First-principles data

NbTi2O6 (space group P-3m1, #164)
functional: GGA-PBE
E_form: -2.62 eV atom⁻¹